First-principles data

Formula & Space group & Case & Theory & Remark & Surface energy σ [J m⁻²] \\
\hline
ordered K0.5Na0.5NbTe2(0001) & P-3m1 & - & r2SCAN+rVV10 & - & 0.59 \\
Th2CaGe2(211) & P4/mbm & - & DFT-r2SCAN & - & 1.18 \\
Cd7MoAs16(011) & I222 & - & DFT-r2SCAN & - & 0.48 \\
PdCuCs2Cl5(111) & P4/mmm & - & DFT-r2SCAN & perhaps lowered by a distortion & 0.15 \\
V4Mn3Ni3O16(01-12) & R32 & - & r2SCAN+U & - & 1.06 \\
VMgO2(113) & P2/m & - & DFT-r2SCAN & may be polar & 1.26 \\
Sr6Si2O9Te(110) & Fm-3m & - & DFT-r2SCAN & - & 0.99 \\
SnGe6(21-31) & R-3 & - & r2SCAN+rVV10 & - & 1.16 \\
Sn2OsCoNb2(211) & I-42d & - & DFT-r2SCAN & - & 2.04 \\
NaAgGa2O4 & P-3m1 & (01-11) surface & DFT-r2SCAN & - & 0.93 \\
CsNa2VS4 & I-42m & (100) surface & DFT-r2SCAN & - & 0.27 \\
NbZnLaSrO6(101) & P21 & - & DFT-r2SCAN & - & 1.17 \\
LuScMg4Rh4 & Amm2 & (131) surface & DFT-r2SCAN & - & 1.33 \\
Hf3Sc2B2C4(10-10) & P63/mmc & - & DFT-r2SCAN & - & 2.70 \\
Al9Co2La(0001) & P6/mmm & - & DFT-r2SCAN & perhaps lowered by a distortion & 0.86 \\
ZnBa3O4(001) & P4/mmm & - & DFT-r2SCAN & - & 0.52 \\
PdCaGe3(211) & Pm-3n & - & DFT-r2SCAN & - & 0.66 \\
Re4Ta4C(110) & P4/mmm & - & DFT-r2SCAN & - & 3.07 \\
Tc2VGe(221) & Fm-3m & - & r2SCAN+rVV10 & - & 3.02 \\
VZnBiCaO6(010) & Ama2 & - & DFT-r2SCAN & perhaps lowered by a distortion & 0.66 \\
Fe3YSi2(10-10) & P6/mmm & - & DFT-r2SCAN & - & 1.99 \\
CuAl2-type Fe2B(310) & - & - & DFT-r2SCAN & - & 2.98 \\
AlCu2Er6(101) & Immm & - & DFT-r2SCAN & - & 1.20 \\
Al3CuAs2Se2(001) & P-4m2 & - & DFT-r2SCAN & may be polar & 1.13 \\
wurtzite CuI & P63mc & (10-10) surface & DFT-r2SCAN & - & 0.14 \\
ZrY2N3(10-11) & P63/mmc & - & DFT-r2SCAN & - & 1.77 \\
ordered Mg0.75Zn0.25Te(102) & I-42m & - & DFT-r2SCAN & - & 0.36 \\
Ti3Ga & I4/mmm & (001) surface & DFT-r2SCAN & - & 1.86 \\
ThP2O7(010) & Cmcm & - & DFT-r2SCAN & - & 0.51 \\
PbLi2O2(010) & P-1 & - & DFT-r2SCAN & - & 0.27 \\
Ta2N & P-3m1 & (0001) surface & DFT-r2SCAN & - & 2.35 \\
Ti6CN3(20-3) & P21/m & - & DFT-r2SCAN & - & 2.20 \\